First-principles data

formula  symmetry  system  functional  result
SnRhCuSe4  Imma  at T = 300 K  r2SCAN  κL 4.8 W/mK; lattice thermal conductivity without isotope scattering 4.8 W/mK; lattice thermal conductivity including grain-boundary scattering (100 nm grains) 2.4 W/mK; lattice thermal diffusivity 2.6 mm²/s; constant-volume volumetric heat capacity ρc_v 1.81 MJ/(m³ K); mode-heat-capacity-weighted average anharmonic linewidth as a percentage of frequency 2.1
Bi2Pd4Hf3Sb2  I-42m  -  r2SCAN  Hf c-axis RMS displacement at 298 K 0.073 angstrom; Hf RMS displacement ⊥ c at 298 K 0.072 angstrom; Pd c-axis RMS displacement at 298 K 0.079 angstrom; Pd RMS displacement ⊥ c at 298 K 0.079 angstrom; Bi c-axis RMS displacement at 298 K 0.071 angstrom; Bi RMS displacement ⊥ c at 298 K 0.086 angstrom